HSE06 (relaxed in HSE06) gives oxygen vacancy in amorphous indium–gallium–zinc oxide (In:Ga:Zn atomic ratio 2:3:1) (32 sampled sites that can trap electrons, Fermi level at the conduction band minimum) (remark: a learned potential made the glass; not checked against measurements) a share of sites whose stable charge is +2 of 50 % and a share of sites whose stable charge is 0 of 50 %.
HSE06 (relaxed in HSE06) predicts that an O vacancy holding two H in amorphous In-Ga oxide (In:Ga = 1:2) (7 sampled sites that can trap electrons, Fermi level at the conduction band minimum) (remark: a learned potential made the glass; not checked against measurements) has a share of sites whose stable charge is +2 of 86 % and a share of sites whose stable charge is 0 of 14 %.
hybrid DFT (HSE06) gives an O vacancy in amorphous In-Ga-Zn oxide (In:Ga:Zn = 2:1:2) (27 sampled sites that can trap electrons, Fermi level at the conduction band minimum) (remark: a learned potential made the glass; not checked against measurements) a share of sites whose stable charge is +2 of 78 % and a share of sites whose stable charge is 0 of 22 %.
DFT (r2SCAN) gives two H atoms trapped in an O vacancy in low-density amorphous InGaZnO4 (ρ = 4.75 g/cm³) (8 sampled sites that can trap electrons, Fermi level at the conduction band minimum) (remark: a learned potential made the glass; not checked against measurements) a share of sites whose stable charge is +2 of 100 %.